GaCa₃N₃ [P6₃/m] by DFT (r2SCAN) => modulus of elasticity in shear 57 GPa, Young's modulus 140 GPa
Sr2GaGeN [P21/m] by DFT (r2SCAN) => modulus of elasticity in shear 37 GPa, Young's modulus 89 GPa
TlNb₈C₄ [C2/m] by DFT (r2SCAN) => modulus of elasticity in shear 93 GPa, Young's modulus 242 GPa
SnNb [P6₃/mmc] by DFT (r2SCAN) => modulus of elasticity in shear 41 GPa, Young's modulus 109 GPa
langasite NbFe₃Ba₃Si₂O₁₄ by r2SCAN+U => modulus of elasticity in shear 39 GPa, Young's modulus 103 GPa
BaBe2(BO3)2 [Fddd] by DFT (r2SCAN) => modulus of elasticity in shear 40 GPa, Young's modulus 105 GPa
AgRuLa₃ [Cmcm] by r2SCAN+rVV10 => modulus of elasticity in shear 12 GPa, Young's modulus 32 GPa
NaAsTe₂ [R-3m] by r2SCAN+rVV10 => modulus of elasticity in shear 23 GPa, Young's modulus 58 GPa
V3TcB4 [Pmm2] by DFT (r2SCAN) => modulus of elasticity in shear 227 GPa, Young's modulus 545 GPa
Y3NiGe2 [Pnma] by DFT (PBEsol) => modulus of elasticity in shear 47 GPa, Young's modulus 119 GPa
stannite-type SnHgCu₂Se₄ by DFT (r2SCAN) => modulus of elasticity in shear 22 GPa, Young's modulus 58 GPa
La3IrSi2 [Pnma] by DFT (r2SCAN) => modulus of elasticity in shear 28 GPa, Young's modulus 72 GPa
Sb2Se2S [R-3m] by DFT (r2SCAN) => modulus of elasticity in shear 16 GPa, Young's modulus 40 GPa
Ni₂CdO₄ [I4₁/amd] by r2SCAN+U => modulus of elasticity in shear 42 GPa, Young's modulus 115 GPa
Ni2SbTe [P-6m2] by DFT (r2SCAN) => modulus of elasticity in shear 47 GPa, Young's modulus 124 GPa
Li3FeV4O12 [C2] by r2SCAN+U => modulus of elasticity in shear 40 GPa, Young's modulus 104 GPa